Calculated properties

When MgAu6Zn12 (No. 148) is calculated with DFT-r2SCAN, the absolute value of the nuclear quadrupole coupling constant of gold is 160 MHz and the highest NQR transition frequency for Au is 84.8 MHz.
When a Cl dopant on an O site (Cl_O) in Ba2OTe (No. 129) (in the growth environment that most promotes this defect) is calculated with r2SCAN+rVV10 with HSE06 band edges (remark: further charges may be stable), the ΔHf (EF = E_VBM + Eg/2) is -0.47 eV.
When Fe2RhAl4 (No. 10) is calculated with r2SCAN + SOC, the μ_orb of Fe (spins ∥ [−0.72 0 1]) is 0.052 μ_B and the Fe orbital magnetic moment (spin quantization axis along b) is 0.052 μ_B.
We ran DFT-r2SCAN on YScIr (No. 12) and found that its principal EFG component Vzz at the Ir site is 9.52 ×10²¹ V/m², its quadrupole asymmetry parameter for iridium is 0.56, its absolute value of the nuclear quadrupole coupling constant of iridium is 188 MHz and its highest NQR transition frequency for Ir is 98.8 MHz.
We ran DFT-r2SCAN on ZnS2O7 (zinc disulfate) (No. 2) (at 300 kelvin) and found that its median mean free path of heat-carrying phonons is 11 nm and its median lifetime of heat-carrying phonons is 4.3 ps.
We ran HSE06 + SOC on electron carriers in Mg5Te4Se (No. 156) and found that its Seebeck coefficient (1e+18 cm⁻³ doping, 900 K) is -437 μV K⁻¹, its Seebeck coefficient (1e+19 cm⁻³ doping, 900 K) is -239 μV K⁻¹ and its Seebeck coefficient (1e+20 cm⁻³ doping, 900 K) is -67 μV K⁻¹.
We ran DFT-HSE06 on a complex of a Mg dopant on an Al site and an Al monovacancy (Mg_Al–V_Al) in rhombohedral lanthanum aluminum oxide (remark: the host may rearrange around Mg_Al–v_Al(+2); the host may rearrange around Mg_Al–v_Al(0); a level of Mg_Al–v_Al may be missing) and found that its (2+/0) transition level above the valence band is 0.33 eV and its (2+/0) transition level below the conduction band is 5.13 eV.
We ran r2SCAN with HSE06 band edges on an As dopant on a Ge site (As_Ge) in Ag2GeO3 (silver metagermanate) (No. 19) (chemical potentials set by the host's decomposition products) and found that its defect formation energy of the +1 charge state for EF at the valence band edge is -0.11 eV.
We ran r2SCAN+rVV10 on Cs3Bi3NpSe8 (No. 166) and found that its average Bader volume per Cs atom is 38.2 Å³, its average Bader volume per Bi atom is 24.0 Å³, its average Bader volume per Np atom is 20.6 Å³ and its average Bader volume per Se atom is 37.0 Å³.
We ran DFT-r2SCAN on Ti2Co2RhIrSi2 (P-4m2) and found that its principal EFG component Vzz at the Ir site is -0.16 ×10²¹ V/m², its quadrupole asymmetry parameter for iridium is 0.00, its absolute value of the nuclear quadrupole coupling constant of iridium is 3.09 MHz and its highest NQR transition frequency for Ir is 1.54 MHz.
When Ca8PdAu2 (Cm) is calculated with DFT-r2SCAN, the absolute value of the nuclear quadrupole coupling constant of gold is 227 MHz and the highest NQR transition frequency for Au is 117 MHz.
We ran r2SCAN+rVV10 with HSE06 band edges on a W dopant on a Nb site (W_Nb) in NbOF3 (niobium oxytrifluoride) (No. 63) (in the growth environment that most promotes this defect) (remark: further charges may be stable) and found that its defect formation energy of the +1 charge state for EF at the valence band edge is -3.98 eV.
We ran DFT-r2SCAN on α-cristobalite aluminum orthophosphate and found that its Al rms displacement from equilibrium along a, ⟨u_a²⟩^(1/2), at 298 K is 0.097 Å, its rms displacement u_rms of Al along [010] at T = 298 K is 0.098 Å, its rms vibrational amplitude of aluminum in the c direction at 298 K is 0.099 Å, its P rms displacement from equilibrium along a, ⟨u_a²⟩^(1/2), at 298 K is 0.096 Å, its rms displacement u_rms of P along [010] at T = 298 K is 0.091 Å and its rms vibrational amplitude of phosphorus in the c direction at 298 K is 0.097 Å.
When HoVO3 (No. 14) is calculated with r2SCAN+U, the net magnetisation without the 4f contribution is 0.00 μB per formula unit.
We ran DFT-r2SCAN on Y2IrGa6 (C2/m) and found that its principal EFG component Vzz at the Ir site is 8.13 ×10²¹ V/m², its quadrupole asymmetry parameter for iridium is 0.01, its absolute value of the nuclear quadrupole coupling constant of iridium is 160 MHz and its highest NQR transition frequency for Ir is 80.2 MHz.
We ran r2SCAN + SOC on MgMnP (No. 129) and found that its μ_orb of Mn (spins ∥ [0 −0.22 1]) is 0.018 μ_B and its Mn orbital magnetic moment (spin quantization axis along a) is 0.014 μ_B.
We ran r2SCAN+U on RbCr(SO4)2 (P-3) (at 600 K) and found that its lattice thermal conductivity along the a axis is 1.9 W/(m K) and its κ_lat (b axis) is 1.9 W/(m K).
When interstitial O in La2W2O9 (P-1) is calculated with r2SCAN with HSE06 band edges, the number of unpaired electrons (q = +4) is 2.
We ran DFT-r2SCAN on Fe3CuAl4 (No. 123) and found that its spectral width of the hyperbolic regime is 0.00 eV.
We ran r2SCAN + SOC on Hg3MnTe4 (P-43m) and found that its orbital moment μL of Mn for spins parallel to the c axis is 0.023 μ_B and its Mn orbital magnetic moment (spin quantization axis along a) is 0.022 μ_B.
We ran DFT-r2SCAN on IrAuZn2 (No. 123) and found that its absolute value of the nuclear quadrupole coupling constant of gold is 410 MHz and its highest NQR transition frequency for Au is 205 MHz.
We ran DFT-r2SCAN on MnVSe3 (No. 11) and found that its E_f is -0.87 eV/atom.
When Nb on Ti's site in Zn2Ti3O8 (P4332) (in the growth that favours it most) is calculated with r2SCAN with HSE06 band edges (remark: further charges may be stable), the defect formation energy of the +1 charge state for EF at the valence band edge is -3.43 eV and the defect formation energy of the 0 charge state for EF at the valence band edge is 0.75 eV.
When NiAs2O (No. 12) is calculated with DFT-r2SCAN, the electronic DOS at the Fermi energy is 0.24 per eV per atom.
When LiTa3Ir4Sb4 (No. 121) is calculated with DFT-r2SCAN, the absolute value of the nuclear quadrupole coupling constant of iridium is 68.1 MHz and the highest NQR transition frequency for Ir is 37.8 MHz.
In the lab, Ag5SbS4 (Cmc21) shows a band gap of 1.6 eV (stephanite). When Ag5SbS4 (No. 36) (based on the r2SCAN crystal structure) is calculated with G₀W₀@PBE, the calculated minimum direct band gap is 1.35 eV.
We ran r2SCAN + SOC on ZrMnNiSi2 (No. 119) and found that its magnetocrystalline anisotropy energy per unit volume is 0.17 MJ/m³ and its magnetocrystalline energy is 0.074 meV per magnetic atom.
We ran DFT-r2SCAN on HfTiFe2Ir2Al2 (No. 115) and found that its absolute value of the nuclear quadrupole coupling constant of iridium is 14.6 MHz and its highest NQR transition frequency for Ir is 7.57 MHz.
When K2Ti6O13 (C2/m) is measured, the band gap is 3.5 eV (powder). When jeppeite (potassium hexatitanate) (based on the r2SCAN crystal structure) is calculated with G₀W₀@PBE, the calculated band gap is 4.57 eV.
When NiGe3P4 (No. 121) is calculated with GW (G₀W₀@HSE06), the calculated minimum direct band gap is 0.50 eV.
We ran DFT-r2SCAN on La3Pt2Cu2Ge4 (No. 71) and found that its principal EFG component Vzz at the Pt site is -6.04 ×10²¹ V/m² and its quadrupole asymmetry parameter for platinum is 0.11.
When InGaAs2(001) (P-4m2) [zincblende (100)] deposited on ZnGeAs2(100) (I-42d), fit 3 is calculated with r2SCAN+rVV10 (remark: not checked against measurements), the valence band offset ΔEv (positive if lower in ZnGeAs2) is -0.06 eV and the conduction band offset ΔEc (positive if lower in ZnGeAs2) is -0.41 eV.